Computed values

Q: What does r2SCAN give for Zr4Ta2In3N3 (space group C2/c)?
A: The Zr 4d electron count per atom (filled states) is 2.8, the band center ε_4d − EF of occupied Zr states is -3.02 eV, the Ta 5d electron count per atom (filled states) is 3.7, the band center ε_5d − EF of occupied Ta states is -3.11 eV, the In 5s electron count per atom (filled states) is 1.1 and the band center ε_5s − EF of occupied In states is -6.10 eV.

Task: estimate the r²SCAN+rVV10 shifted to the HSE06 gap result for Na3BaSr2Bi3 (space group Amm2).
Answer: zero-frequency electronic refractive index 3.17, optical dielectric constant 10.0, refractive index n (λ = 589 nm) 4.25, zero-frequency electronic birefringence Δn(0) 0.012, birefringence at 589 nm 1.445 and energy at which direct absorption first reaches 1 per micrometre 1.07 eV

Task: estimate the r2SCAN result for GdPt (space group Pnma).
Answer: site-projected magnetic moment of Gd 7.08 μ_B and site-projected magnetic moment of Pt -0.05 μ_B

Task: estimate the r²SCAN+rVV10 result for IrSb3S6 (space group P21/m).
Answer: average net Bader charge per Ir atom 0.58 e, average net Bader charge per Sb atom 1.24 e and average net Bader charge per S atom -0.71 e

Task: estimate the r2SCAN result for NbV4N2 (space group C2/m).
Answer: formation enthalpy -0.85 eV/atom

Task: estimate the r²SCAN+U result for cubic cobaltosic oxide.
Answer: average Bader volume of Co 8.3 Å³ and average Bader volume of O 10.2 Å³

Q: What does r²SCAN+rVV10 give for Ba3Cu2Sb4 (space group C2/m)?
A: The unscreened intraband plasma energy is 2.25 eV, the minimum Drude plasma frequency over polarization directions is 1.16 eV, the lowest plasmon excitation energy is 11.33 eV, the solar-weighted absorptance of an optically thick sample is 64 %, the daylight transmission at 10 nm thickness is 40 % and the bandwidth of hyperbolic dispersion is 0.07 eV.

Q: What does r²SCAN+U give for Ag4CoF7 (space group P-1)?
A: The magnetization M is 0.00 μB/atom.